DFT results

Q: What does r2SCAN+SOC give for a neutral Sn vacancy in Ag2SnSb (P21/m) (32-atom cell, from the pure elements) (remark: doubtful: it includes the strain energy of another functional's geometry)?
A: The energy of formation is 0.43 eV.

Q: What does PET-OMat-S (machine-learned potential) give for Pb4Sn4Se3Te5 (Cm)?
A: The shear modulus (VRH average) is 15.78 GPa, the VRH-averaged elastic modulus E is 40.34 GPa and the ν (Hill average) is 0.279.

Q: What does PBEsol give for the (101) surface plane of tetragonal Ca5Sr4Ba4 (I4/m, tetragonal) (slab thickness = 16.5 Å)?
A: The DOS within ~0.2 eV of EF is 1.531 states/eV per atom.

Q: What does SevenNet-0 (machine-learned potential) give for Sc3SeS2 (Immm)?
A: The mean atomic volume is 18.8 Å3/atom.

Task: estimate the r²SCAN result for Cs2Cu2Cd2SeS3 (Cm).
Answer: mass density 4.700 g/cm3, mean distance to the closest neighbouring atom 2.521 Å, cell length a 14.43 Å, b-axis length 6.604 Å, unit cell dimension c 5.880 Å and lattice parameter β (conventional cell) 90.02 °

Q: What does PBEsol give for PbVO3Cl (Pnma)?
A: The mean atomic volume is 15.7 Å3/atom.

Q: What does r²SCAN give for orthorhombic CrMn4Ta (Amm2, orthorhombic) (remark: doubtful)?
A: The mean atomic volume is 14.7 Å3/atom.

Q: What does LDA give for the (101) surface plane of tetragonal Zn5Cu4Ag (P4/mmm, tetragonal) (slab thickness = 11.2 Å)?
A: The vacuum work function is 4.68 eV.

Q: What does N12 give for Al substituting for Zn (next to 12 Ni, 1 Zn and 3 Zr) in ZrNi8Zn3 (P3m1) (1 in 9) (remark: doubtful: it includes the strain energy of another functional's geometry)?
A: The substitutional energy is -0.65 eV.

Q: What does PBEsol give for the (110) surface of Ba2SrCa (P4mm) (10.1 Å film)?
A: The surface formation energy is 0.40 J m-2.

Q: What does PBEsol give for tetragonal In3Ti (I4/mmm, tetragonal)?
A: The DOS within ~0.4 eV of EF is 0.531 states/eV per atom.

Q: What does B1WC give for TiMo2Se2Te4 (P3m1)?
A: The calculated largest gap near EF is 0.230 eV and the calculated gap between the highest occupied and lowest unoccupied levels is 0.177 eV.

Q: What does LDA give for the (010) surface of Pb3SeTe2 (Pmmn) (9.5 Å film) (remark: doubtful: it includes the strain energy of another functional's geometry)?
A: The surface formation energy is 0.29 J m-2.

Task: estimate the MACE-MPA-0 (machine-learned potential) result for monoclinic Bi2Ag2PbCa (Cm, monoclinic) (remark: doubtful: the cell and its end members may not have kept one structure).
Answer: mixing energy relative to CaAgBi and PbAgBi in the P63mc structure 16.39 meV/atom

Q: What does mBEEF give for a neutral vanadium vacancy (Vac_V) in rhombohedral VNb2Hf2C5 (R-3m, rhombohedral) (cell size N_atoms = 40)?
A: The DOS within ~0.4 eV of EF is 0.257 states/eV per atom.

Measurements on Fe2O3 (R-3c) find an ordered moment of 4.9 μB (hematite, for Fe, bulk).
Task: estimate the PBEsol result for rhombohedral Fe2O3 (R-3c, rhombohedral).
Answer: DOS within ~0.4 eV of EF 0.743 states/eV per atom, degree of spin polarisation around EF -78.72 % and maximum local spin moment 0.893 Bohr magnetons

Q: What does r2SCAN+rVV10 give for monoclinic W5Sc (C2/m, monoclinic)?
A: The DOS within ~0.4 eV of EF is 0.663 states/eV per atom.

Q: What does LDA give for trigonal Zn4Cd2SeTe5 (P3m1, trigonal)?
A: The calculated gap between the highest occupied and lowest unoccupied levels is 0.164 eV.

Q: What does HSE06 give for the (110) surface plane of tetragonal ZnMoZrHf (P4mm, tetragonal) (slab thickness = 4.8 Å)?
A: The DOS within ~0.2 eV of EF is 0.642 states/eV per atom.

Task: estimate the HSE12s result for Mn5Si3-type Nb5Si3.
Answer: DOS within ~0.4 eV of EF 0.529 states/eV per atom

Task: estimate the r²SCAN result for tetragonal IrCs2Cl4Br2 (I4/mmm, tetragonal).
Answer: mean atomic volume 31.5 Å3/atom

Q: What does HISS give for Zr3Ir (I-42m)?
A: The DOS within ~0.4 eV of EF is 0.829 states/eV per atom.

Task: estimate the PBEsol result for a neutral Ni-on-Co antisite (next to 4 Co, 2 Ir and 6 Ni) in IrCo6Ni5 (Cmmm) (36-atom cell).
Answer: DOS within ~0.4 eV of EF 1.235 states/eV per atom, degree of spin polarisation around EF -49.11 %, total spin magnetic moment of the cell 39.83 Bohr magnetons and maximum local spin moment 1.701 Bohr magnetons

Q: What does r²SCAN give for P substituting for N (site 1 of 6) in YTa3N6 (P21/m) (4.17% P)?
A: The calculated largest gap near EF is 0.590 eV and the calculated gap between the highest occupied and lowest unoccupied levels is 0.590 eV.

Task: estimate the r²SCAN result for the (110) surface of AgCu5 (P4/mmm) (3.7 Å film).
Answer: surface formation energy 1.50 J m-2

Q: What does MACE-MPA-0 (machine-learned potential) give for a bromine-for-sulfur substitution (Br_S) in cubic PdAsS (P213, cubic) (site fraction 1/8)?
A: The substitutional energy is 0.71 eV.

Task: estimate the HSE06 result for the neutral carbon self-interstitial (C_i) in trigonal Ta3Ti3C4Si2 (P-3m1, trigonal) (48-atom simulation cell, with respect to the elemental phases) (remark: doubtful: it includes the strain energy of another functional's geometry).
Answer: energy of formation 0.33 eV

Task: estimate the r2SCAN+rVV10 result for orthorhombic ZrClBr2 (Cmcm, orthorhombic) (remark: doubtful: the cell's symmetry or starting geometry may have kept it from a lower structure).
Answer: DOS within ~0.4 eV of EF 0.565 states/eV per atom

Task: estimate the r²SCAN result for the (010) surface plane of orthorhombic Au2RhNb2 (Immm, orthorhombic) (slab thickness = 8.0 Å).
Answer: DOS within ~0.2 eV of EF 0.839 states/eV per atom

Task: estimate the PBEsol result for the (0001) surface plane of hexagonal Ni3Co3V (P63/m, hexagonal) (slab thickness = 10.0 Å) (remark: doubtful).
Answer: surface formation energy 2.62 J m-2

Task: estimate the LDA result for the (100) surface plane of tetragonal AlCd2AgSe4 (I-42m, tetragonal) (slab thickness = 12.0 Å).
Answer: ionization potential 5.89 eV

Q: What does BEEF-vdW give for a neutral hydrogen interstitial (H_i) in trigonal NbSc2Ba3O9 (P-3m1, trigonal) (30-atom simulation cell, with respect to the elemental phases) (remark: doubtful: it includes the strain energy of another functional's geometry)?
A: The energy of formation is -1.09 eV.